First-principles data

BaSrAg₂PAs [Imm2, #44]
functional: GGA-PBEsol
bulk elastic modulus: 57 GPa

SrRhSn [P4/nmm]
functional: MACE-MPA-0 (machine-learned potential)
bulk elastic modulus: 39 GPa

MgHgZnSe3 [Cm]
functional: GGA-PBEsol
bulk elastic modulus: 54 GPa

SrCuZn2Ga [Imm2]
functional: PET-MAD-S 1.6 (machine-learned potential)
bulk elastic modulus: 60 GPa